DFT results

Formula & Symmetry & System & Functional & Remark & Substitutional energy [eV] \\
\hline
Au5 Ba1 & P6/mmm & Sr at the Ba position (Sr_Ba), 1-in-6 replacement & DFT (r2SCAN) & - & 0.06 \\
demicheleite-(I) (BiSI) & - & Se at the S position (Se_S), 1-in-8 replacement & MACE-MPA-0 (machine-learned potential) & doubtful: it includes the strain energy of another functional's geometry & -0.02 \\
C1 I1 Y1 & - & Te at the I position (Te_I) in a sheet, 1-in-8 replacement & AM05 & doubtful: it includes the strain energy of another functional's geometry & 1.34 \\
bcc Rb & - & Ba substitutional (Ba_Rb), 1-in-32 replacement & DFT (PBEsol) & - & 0.60 \\
cubic SrSi2 & - & Ga at the Si position (Ga_Si), 1-in-16 replacement & DFT (PBE) & doubtful: it includes the strain energy of another functional's geometry & -0.21 \\
Al1 Ga2 In1 S6 & R3 & Zn at the Ga position (Zn_Ga) (site 1 of 2), 1-in-6 replacement & DFT (LDA) & doubtful: it includes the strain energy of another functional's geometry & 1.12 \\
In3La3TlGa2 & P3 & Ge substituting for Ga (next to 3 In and 6 La), 1 in 6 & PET-OMat-S (machine-learned potential) & - & -0.30 \\
Ge1 Si7 & P-42m & P at the Ge position (P_Ge), -2.25% (001) epitaxial strain, dopant fraction 1/4 & DFT (PBE) & doubtful: it includes the strain energy of another functional's geometry & -0.06 \\